Simulation summary

Cd2ZnSeTe2 (Cmc2_1, #36)
functional: PET-MAD-S 1.6+D3(BJ) (machine-learned potential)
remark: without LO-TO splitting
top optical phonon: 213 cm-1

La2AuIn8 (P4/mmm), Ba substituting for La, 1 in 8
functional: r2SCAN
density of states within about 0.4 eV of the Fermi level: 0.425 states/eV per atom